Computed values

| Formula | Symmetry | Theory | Result |
|---|---|---|---|
| Br2IRb | P63/mmc, hexagonal | rev-vdW-DF2 | elastic stiffness coefficient c44 -0.84 GPa |
| ClGdTe | P4/nmm, tetragonal | PBEsol | elastic stiffness coefficient c44 31.92 GPa; largest local spin magnetic moment μ_spin 6.899 μB; Poisson's ratio (Voigt–Reuss–Hill average) 0.283; longitudinal sound velocity vl (polycrystalline) 3.949 km s⁻¹; transverse elastic wave velocity in the polycrystal 2.173 km s⁻¹; θD^el 246.9 K |